First-principles data

r2SCAN with semicore states gives an O atom (bonded to 3 In at 2.12 to 2.15 Å) in amorphous InGaZnO4 of low density (5.24 g/cm³) (defect-free, quenched sample 8) (remark: such values missed their lab check; a learned potential made the glass; the sign means little, as η is near 1) a ¹⁷O quadrupolar coupling constant C_Q of 2.26 MHz.